[r²SCAN+rVV10] wurtzite GaN alloyed with Zn and Hf at 8.33% and 8.33% of the cation sites, respectively, (0001) film, equibiaxial strain +2%, one SQS realization (Ga₄₀Zn₄Hf₄N₄₈), lowest unconstrained path found for polarization switching in 48 f.u.: V‡ per cation site = 24.26 Å³, c/a ratio at the transition state = 1.581, calculated bandgap (at the transition state) = 1.76 eV
[DD-PBE0 on HSE06 geometries] monoclinic ZrO₂, La_Zr-V_O associate, charge +2, spin 1/2, on the O site with 3 Zr at a mean 2.09 Å, about C1 symmetry, nucleus: Zr with 7 O at 2.07 to 2.22 Å, 4.37 Å from the atom with the most spin (remark: the isotropic part is numerically unsure by about 3 MHz; the isotropic part lacks core polarization): a_iso(⁹¹Zr) = -4.42 MHz
[r²SCAN on r²SCAN+rVV10 geometries] zinc-blende ZnS(110) with one H₂S per outermost Zn, two thirds intact and one third as SH + H, Cl atom (in Cl5Si2; bonded to Si; accepting an H bond from S; one of 5 alike) of the adsorbed product of the step S-H* + Si2Cl6 → S-Si(SiCl3)Cl2* + HCl (SiCl3 = trichlorosilyl), surface coverage 0.82 nm⁻² (remark: the surface is metastable, as it has a lower form; the product may have lower forms): Bader atomic charge q(Cl) in the electronic ground state = -0.74 e, Bader charge of Cl with the core hole (hole charge included) = -0.01 e, Bader electron gain ΔN of the adsorbate in response to core ionization (overestimates the transferred charge) = 0.19, initial-state Cl 2p3/2 CLS range over like atoms (max − min) = 0.21 eV
[r²SCAN] tetragonal PbTiO₃ in No. 99, point defect Li_Ti (remark: this charge state isn't settled): Bader charge on Li for defect charge state q = -3 = 0.90 e
[r²SCAN+rVV10] a shorted capacitor of tetragonal (P4mm) PbTiO3 (001) between Fe(001) electrodes, 17 cation planes thick, ending in TiO2, bcc Fe strained to fit the film, abrupt single-domain model, planes counted from the interface that the polarization points away from (remark: not checked against measurements): mean Bader charge per cation in cation plane 13 = 2.28 e, mean Bader charge per cation in cation plane 14 = 1.43 e, mean Bader charge per cation in cation plane 15 = 2.27 e, mean Bader charge per cation in cation plane 16 = 1.43 e, mean Bader charge per cation in cation plane 17 = 1.88 e
[r²SCAN] amorphous In-Zn oxide (In:Zn = 5:1), O atom (bonded to 4 In at 2.14 to 2.26 Å), defect-free, quenched sample 6 (remark: such values missed their lab check; a learned potential made the glass): ¹⁷O NMR quadrupolar coupling parameter C_Q = 2.53 MHz, η_Q = 0.67
[harmonic transition-state theory on rev-vdW-DF2] reaction IrCp(CO)2* → Ir(CO)2* + (Cp)* on Ir(100) (remark: this method missed its lab check on barriers; it probably has a faster way to split): base-10 logarithm of the per-site reverse rate constant in s⁻¹ at 300 °C and unit coverages = 0.0, log10 of the reactive sticking probability at 300 °C = 0.0
[binary-encounter-Bethe (BEB) theory on G0W0 levels//ωB97X-D3(BJ)] gaseous TiF(NH2), name: amidofluorotitanium (remark: not checked against measurements): peak electron-impact total ionization cross section (TICS) = 8.38 Å², E(σ_max) for electron-impact ionization = 84 eV
[HSE06 on r²SCAN geometries] a-InGaZnO (In:Ga:Zn = 4:1:1), O atom (bonded to 3 In and 1 Ga; 3.14 Å from the defect) at an O vacancy holding one H (charge +1; as H on metal; the missing O was bonded to 2 In and 1 Ga; nearest metals Ga at 1.7 Å, In at 2.4 Å, In at 2.6 Å, In at 3.3 Å and In at 3.6 Å) (remark: such values missed their lab check; a learned potential made the glass; the sign means little, as η is near 1): ¹⁷O NMR quadrupolar coupling parameter C_Q = 2.05 MHz
[r²SCAN] a-In-Ga-O (cation ratio In:Ga = 1:5), Ga atom (bonded to 4 O; 3.91 Å from the defect) at interstitial H (charge -1; as a hydroxyl; nearest metals Ga at 2.4 Å, Ga at 2.5 Å, Ga at 2.5 Å, Ga at 2.7 Å and Ga at 2.8 Å) (remark: not checked against measurements; a learned potential made the glass; metals trap two of the electrons, and in HSE06 such forms are almost never as stable as charge +1; without the cell's charged background, about 0.2 eV higher per unit of positive charge; with the core hole its sign may differ): initial-state ΔBE(Ga 1s) vs. the Ga mean in the defect-free film = 0.18 eV, initial-state ΔBE(Ga 1s) vs. the same atom without the defect = -0.01 eV
[rev-vdW-DF2] otherwise clean Si(001)-2×1, band of the bend of SiH bonded to three Si (2 modes per cell) at the reacting site before the step Br* + H* → HBr(g) (at the two atoms of one dimer (Si-Br and Si-H)), 2.4 nm² cell (remark: not checked against measurements): IR intensity per cell with the field normal to the surface = 0.0 km/mol
[r²SCAN+rVV10 on rev-vdW-DF2 geometries] bare NiAl(110) surface, ordered monolayer of the amine C10H6F17N (R-NH2 → RNH2*, R = 1H,1H,2H,2H-perfluorodecyl), molecules packed at 2.47 per nm², 2 to a cell (remark: not checked against measurements): SAM formation energy per molecule vs the unfunctionalized surface and gas-phase precursor (negative if exothermic) = -1.84 eV, substrate workfunction (WF) before SAM deposition = 4.86 eV
[r²SCAN with a full core hole] a-In-Ga-O (cation ratio In:Ga = 1:2), O atom (neighbours Ga at 1.82 Å (which has 4 O), In at 2.13 Å (5 O), In at 2.15 Å (6 O)), sample 2, generated by quenching, no defect introduced, smeared by 1 eV, energy axis anchored to the peak position measured for ZnO (remark: not checked against measurements; a learned potential made the glass): O K-edge absorption cross section at the 1st of 3 peaks = 1.31 Mb, O K-edge absorption cross section at the 2nd of 3 peaks = 0.85 Mb, σ_abs at the 3rd of 3 O K-edge peaks = 0.43 Mb
[RPBE//r²SCAN+rVV10] clean GaAs (110) facet, reaction Ga(CH3)3(g) → Ga(CH3)2* + CH3* (dissociative adsorption; Ga(CH3)2 goes to the As atom and CH3 to the Ga atom) at two top atoms that face each other across a trough (bare Ga and bare As), 1.35 nm² surface cell (remark: not checked against measurements): E_rxn (product vs. separated reactants) = 0.10 eV
[r²SCAN+rVV10 with PBEsol's Born charges and ε∞] anatase TiO2 with 1 Bi for Ti and 1 Ta for Ti in 16 formula units, lowest arrangement found, stress-free, space group P1, the ideal anatase cell's axes a ≤ b, single domain at 0 K and fixed strain (remark: this method missed its lab check; the cell is polar, so this may be a frozen ferroelectric's response): isotropic average of the static dielectric tensor = 42.7, a-axis static dielectric constant = 44.4, static ε_r along b = 57.4, static k value in the c direction = 26.3
[PBEsol ΔSCF on r²SCAN+rVV10 geometries] bare Mo(110), Zr atom (bonded to 4 N) of intact adsorbed Zr(NEtMe)4, coverage 0.65 per nm² (remark: its lab check passed, but had no case like this; its calibration, in a metal, may not carry over; less sure for a transition metal in a compound): Zr 3d5/2 binding energy (referenced to the Fermi level, calibrated to one measured line) = 179.85 eV